1. Ti3Ta2Nb3C4 (P3m1), +3.6% biaxial strain in the (0001) plane: PET-OMAD-S (machine-learned potential) volume 14.1 Å³/atom
2. tetragonal La2ScRuO6 (P4/mmm, #123), under 3 GPa: PBEsol density of states within about 0.2 eV of the Fermi level 0.339 states/eV per atom
3. trigonal TaNbMo2C2 (P3m1, #156), ordering with P3m1 symmetry, 30% of pairs unlike: LDA density 10.59 g/cm³, mean distance to the nearest neighbour 2.124 Å, lattice constant a 3.065 Å, lattice constant c 18.87 Å
4. rhombohedral NbSSe (R3m, #160), at the lattice parameters of ReSSe: PBE+D3(BJ) density of states within about 0.2 eV of the Fermi level 1.055 states/eV per atom, mean Fermi velocity 1.946 10⁵ m/s